First-principles data

Formula; Symmetry; Case; Functional; Result
Ni2CuAl3; P3m1; -; DFT-PBEsol; "average DOS within approximately ±0.2 eV of the Fermi level 0.444 states/eV per atom; polycrystalline shear modulus in the Voigt-Reuss-Hill approximation 55.44 GPa; modulus of elasticity (Hill average) 146.2 GPa; second-order elastic constant C11 193.9 GPa; second-order elastic constant C12 107.0 GPa; second-order elastic constant C13 81.68 GPa"
Ru5CoNi2; I4/mmm; pressure: 4 GPa; DFT-r2SCAN; magnetization M 0.28 μB/atom
MgCdZn2O4; Pm; -; DFT-r2SCAN; conduction-band effective mass 0.22 m_0
BaGe3O4; P-62c; +1.6% (10-10) biaxial strain; DFT-PBEsol; calculated smallest valence-to-conduction band gap at the same k-point 2.151 eV